{"formula": "Mg₂GeSiN₄", "sg": "Pc", "case": "[100]–[010] shear strain: +1.5%", "xc": "r²SCAN", "conduction-band effective mass [m₀]": 0.31}
{"formula": "GaBiCu₂O₄", "sg": "P3̄m1", "xc": "LDA", "conduction-band effective mass [m₀]": 0.50}
{"formula": "BiPF₁₀", "sg": "P1̄", "xc": "LDA", "conduction-band effective mass [m₀]": 1.67}
{"formula": "WMg₆SeO₁₂", "sg": "R3̄", "xc": "PBEsol", "conduction-band effective mass [m₀]": 0.73}
{"formula": "Zr₂LaNaO₆", "sg": "I4̄2m", "case": "under biaxial strain of +1.5% in the (001) plane", "xc": "PBE", "remark": "doubtful", "conduction-band effective mass [m₀]": 1.20}
{"formula": "SnGe₂SiO₈", "sg": "Pmmm", "xc": "PBE", "conduction-band effective mass [m₀]": 0.23}
{"formula": "ordered Ge₀.₇₅Si₀.₂₅O₂", "sg": "C2/m", "case": "-0.8% [001] uniaxial strain", "xc": "GLLB-SC", "conduction-band effective mass [m₀]": 0.34}
{"formula": "CdPbS₂", "sg": "P3m1", "xc": "r²SCAN", "conduction-band effective mass [m₀]": 0.42}
{"formula": "Al₃Ga₂P₃As₂", "sg": "R3m", "case": "under biaxial strain of +0.75% in the (0001) plane", "xc": "PBE", "conduction-band effective mass [m₀]": 0.12}
{"formula": "SnSi4C5", "sg": "I-4m2", "case": "+1.8% shear strain between [100] and [001]", "xc": "PBEsol+D3", "conduction-band effective mass [m₀]": 0.29}
{"formula": "ordered AlSb₀.₇₅As₀.₂₅", "sg": "Amm2", "xc": "PBE", "conduction-band effective mass [m₀]": 0.09}
{"formula": "TiSiO4", "sg": "P2", "case": "+1% biaxial strain in the (010) plane", "xc": "LDA", "remark": "doubtful", "conduction-band effective mass [m₀]": 6.05}
{"formula": "rock-salt MgS", "sg": "Fm3̄m", "xc": "GLLB-SC", "conduction-band effective mass [m₀]": 0.39}
{"formula": "ordered SnSe₁.₂₅S₀.₇₅", "sg": "Cm", "case": "uniaxial [100] strain of +1%, laterally clamped", "xc": "r²SCAN+D3(BJ)", "conduction-band effective mass [m₀]": 0.37}
{"formula": "ordered Ge₀.₂₅Si₀.₇₅O₂", "sg": "P2/m", "xc": "r²SCAN", "conduction-band effective mass [m₀]": 0.49}
{"formula": "Ga₆PAs₅", "sg": "P3m1", "case": "in the Al₆PAs₅ lattice", "xc": "PBEsol+D3(BJ)", "conduction-band effective mass [m₀]": 0.03}
{"formula": "SnZnMgO₄", "sg": "Imma", "xc": "PBEsol", "conduction-band effective mass [m₀]": 0.28}
{"formula": "YSc4In3N8", "sg": "Pm", "case": "+2% biaxial strain in the (001) plane", "xc": "PBEsol", "conduction-band effective mass [m₀]": 0.35}
{"formula": "rutile SnO₂", "case": "under biaxial strain of -1.6% in the (001) plane", "xc": "r²SCAN", "conduction-band effective mass [m₀]": 0.22, "observed": "unstrained SnO2 (P42/mnm): electron mass = 0.3 m_e (density-of-states)"}
{"formula": "H2Sb2TiO6", "sg": "P-3m1", "xc": "PBE", "conduction-band effective mass [m₀]": 0.56}
{"formula": "SiO2", "sg": "Ima2", "case": "+1% biaxial strain in the (001) plane", "xc": "PBE+D3", "conduction-band effective mass [m₀]": 0.60, "observed": "SiO2 (amorphous): electron mass = 0.5 m_e (film, tunnelling effective mass, thermally grown thin oxide, Fowler-Nordheim tunnelling)"}
{"formula": "SnGeN2", "sg": "Ima2", "case": "+1.5% biaxial strain in the (001) plane", "xc": "PBEsol", "conduction-band effective mass [m₀]": 0.26}
{"formula": "GaTe", "case": "isolated sheet, uniaxial ΔL/L_0 = +1.5% along the in-plane direction orthogonal to a shortest lattice vector", "xc": "WC", "conduction-band effective mass [m₀]": 0.28}
{"formula": "Ta₂HfPbSe₈", "sg": "Cm", "xc": "PBE", "conduction-band effective mass [m₀]": 0.37}
{"formula": "ordered SnS₁.₂₅Se₀.₇₅", "sg": "R3m", "xc": "LDA", "conduction-band effective mass [m₀]": 0.31}
{"formula": "BiBa₂SbO₆", "sg": "Fm3̄m", "case": "under biaxial strain of +2.4% in the (001) plane", "xc": "PBEsol+D3", "conduction-band effective mass [m₀]": 0.29}
{"formula": "In3ClBr2", "sg": "P-6m2", "xc": "PBEsol", "remark": "doubtful", "conduction-band effective mass [m₀]": 0.18}
{"formula": "Bi2SSeTe", "case": "sheet", "xc": "LAK", "conduction-band effective mass [m₀]": 0.13}
{"formula": "GeHf₂O₆", "sg": "C222", "xc": "PBEsol", "conduction-band effective mass [m₀]": 0.64}
{"formula": "ilmenite BiNaO₃", "case": "[112̄0]–[11̄00] shear strain: +3.6%", "xc": "PBEsol", "conduction-band effective mass [m₀]": 0.35}
{"formula": "BiNa₂PO₆", "sg": "R3̄", "xc": "PBEsol", "remark": "doubtful", "conduction-band effective mass [m₀]": 1.32}
{"formula": "SrPbSb₄O₁₂", "sg": "P3̄1m", "xc": "vdW-DF-C09", "conduction-band effective mass [m₀]": 0.38}